CrCo3S4 (P-43m), +2% biaxial strain in the (001) plane, other dimensions held
functional: DFT (PBEsol)
remark: doubtful: the average over energy may be far from the value at the Fermi level itself, and can even change the other way
density of states within about 0.2 eV of the Fermi level: 0.899 states/eV per atom

hexagonal La2AuHgSi2 (P-6m2)
functional: HSE12s
density of states within about 0.2 eV of the Fermi level: 0.562 states/eV per atom

tetragonal TaZrCo4Mo2 (P-4m2), in the TaNbCo4Mo2 lattice
functional: DFT (PBEsol)
density of states within about 0.2 eV of the Fermi level: 0.948 states/eV per atom

monoclinic TiMo4Al (C2/m), uniaxial [001] strain of -1.5%
functional: DFT-LDA
density of states within about 0.2 eV of the Fermi level: 0.812 states/eV per atom

rhombohedral Sc3VRu4 (R-3m), +1.5% equibiaxial strain in (0001)
functional: DFT (PBEsol)
density of states within about 0.2 eV of the Fermi level: 0.584 states/eV per atom
energy relative to the unstrained cell: 5.457 meV/atom
mean in-plane stress, positive in tension: 3.942 GPa

monoclinic NbSnS2Se2 (C2/m), shear strain of +3% between the [010] and [001] directions
functional: rVV10
density of states within about 0.2 eV of the Fermi level: 0.413 states/eV per atom
energy relative to the unstrained cell: 2.335 meV/atom
shear stress: 1.045 GPa

monoclinic YNiIn (C2/m)
functional: DFT-LDA
density of states within about 0.2 eV of the Fermi level: 0.641 states/eV per atom

Tl2NbBr6 (C2/m)
functional: MS-B86bl
density of states within about 0.2 eV of the Fermi level: 1.098 states/eV per atom

RhPt2NiAl4 (Cmmm)
functional: DFT (PBEsol)
density of states within about 0.2 eV of the Fermi level: 0.388 states/eV per atom

hexagonal Zr6RuSi2 (P-62m), in the Zr6RuGa2 lattice
functional: HSE06 hybrid DFT
density of states within about 0.2 eV of the Fermi level: 0.782 states/eV per atom

tetragonal CaPdAl2Ge (I4mm)
functional: GAM
density of states within about 0.2 eV of the Fermi level: 0.224 states/eV per atom

rhombohedral divanadium trioxide, under 3 GPa pressure
functional: r2SCAN meta-GGA
density of states within about 0.2 eV of the Fermi level: 0.524 states/eV per atom
spin polarisation near the Fermi level: 100 %
largest spin moment on one atom: 1.901 μB
observed: V2O3 (R-3c) at ambient pressure: ordered moment 1.2 μB (for V)

monoclinic FeCr2Te4 (C2/m)
functional: rMS-RPBEl
density of states within about 0.2 eV of the Fermi level: 0.327 states/eV per atom
spin polarisation near the Fermi level: 25.64 %
largest spin moment on one atom: 3.175 μB

tetragonal FePdNi2N (P4/mmm)
functional: DFT (PBEsol)
density of states within about 0.2 eV of the Fermi level: 0.873 states/eV per atom
spin polarisation near the Fermi level: -44.92 %
largest spin moment on one atom: 2.693 μB

cubic Ba2NbMoO6 (Fm-3m), under 10 GPa pressure
functional: OFR2
remark: not the ground state
density of states within about 0.2 eV of the Fermi level: 0.354 states/eV per atom
spin polarisation near the Fermi level: 18.32 %

AuAg2 (Immm)
functional: optB88-vdW
density of states within about 0.2 eV of the Fermi level: 0.259 states/eV per atom
mean Fermi velocity: 12.21 10⁵ m/s

tetragonal FeRh4ZnPb2 (P4/mmm)
functional: DFT-LDA
density of states within about 0.2 eV of the Fermi level: 0.748 states/eV per atom
spin polarisation near the Fermi level: -63.26 %
largest spin moment on one atom: 3.112 μB

orthorhombic Mg4Ce2PtCu (Amm2), shear strain of +2.25% between the [100] and [010] directions
functional: DFT (PBEsol)
density of states within about 0.2 eV of the Fermi level: 2.603 states/eV per atom
spin polarisation near the Fermi level: 70.82 %
largest spin moment on one atom: 0.741 μB
energy relative to the unstrained cell: 1.916 meV/atom
shear stress: 1.260 GPa

cubic IrNi7 (Fm-3m)
functional: WC
density of states within about 0.2 eV of the Fermi level: 1.787 states/eV per atom
spin polarisation near the Fermi level: -47.11 %
largest spin moment on one atom: 0.800 μB

tetragonal Au4CuZnGa2 (P4/mmm), in the Rh4CuZnGa2 lattice
functional: rMS-RPBEl
density of states within about 0.2 eV of the Fermi level: 0.216 states/eV per atom

rhombohedral MgNi4Sb2 (R-3m)
functional: DFT (PBEsol)
density of states within about 0.2 eV of the Fermi level: 0.645 states/eV per atom

rhombohedral Ge7Si2C (R3m), under 12 GPa pressure
functional: HLE17
density of states within about 0.2 eV of the Fermi level: 0.056 states/eV per atom

PtZn7 (Fm-3m), +1.5% biaxial strain in the (110) plane
functional: PBEsol+SOC
density of states within about 0.2 eV of the Fermi level: 0.255 states/eV per atom

K2TaAlO6 (Fm-3m), -4.5% uniaxial strain along [001], other dimensions held
functional: r2SCAN meta-GGA
density of states within about 0.2 eV of the Fermi level: 0.574 states/eV per atom
energy relative to the unstrained cell: 27.06 meV/atom
uniaxial stress, positive in tension: -17.75 GPa

hexagonal PuRhAl (P-62m)
functional: HISS
remark: not the ground state
density of states within about 0.2 eV of the Fermi level: 0.603 states/eV per atom
spin polarisation near the Fermi level: 5.78 %
largest spin moment on one atom: 4.807 μB

AgSnAs (C2), on the lattice of AuSnAs
functional: DFT-LDA
density of states within about 0.2 eV of the Fermi level: 0.152 states/eV per atom

cubic V4N (Pm-3m), -1% equibiaxial strain in (110)
functional: MVS
density of states within about 0.2 eV of the Fermi level: 1.105 states/eV per atom

Au5Zn (P-62m)
functional: optB88-vdW
density of states within about 0.2 eV of the Fermi level: 0.281 states/eV per atom

rhombohedral InGa3BBi5 (R3m), in the InGa3BSb5 lattice
functional: DFT (PBEsol)
density of states within about 0.2 eV of the Fermi level: 0.119 states/eV per atom

orthorhombic LiCuAg3Zn4 (Imm2)
functional: WC
density of states within about 0.2 eV of the Fermi level: 0.272 states/eV per atom

tetragonal HfCo4Ge3 (I4/mmm)
functional: HSEsol
remark: doubtful: it relaxed to a cell whose proportions differ from the given one's by over 8%
density of states within about 0.2 eV of the Fermi level: 0.200 states/eV per atom
spin polarisation near the Fermi level: 67.97 %
elastic constant C11: 224.3 GPa
elastic constant C12: 188.7 GPa
elastic constant C13: 139.4 GPa
elastic constant C33: 272.6 GPa

tetragonal Nb2VSi2 (P4/mbm)
functional: BLYP
density of states within about 0.2 eV of the Fermi level: 0.778 states/eV per atom